Computed values

Crystal  Case  Theory  Remark  ⁶⁷Zn quadrupole coupling constant (C_Q) [MHz]  Quadrupolar asymmetry parameter ηQ
amorphous InGaZnO4 of low density (5.53 g/cm³)  Zn atom (neighbours O at 1.93, 1.99 and 2.04 Å; H at 1.76 Å; nearest metal Zn at 3.02 Å; 1.76 Å from the defect) at an O vacancy holding two H (charge +2; as one H on metal and a hydroxyl; the missing O was bonded to 1 In, 1 Ga and 1 Zn; nearest metals Zn at 1.9 Å, In at 2.1 Å, Ga at 2.7 Å, Zn at 3.4 Å and Zn at 3.4 Å)  r2SCAN  such values missed their lab check; a learned potential made the glass  -19.5  0.43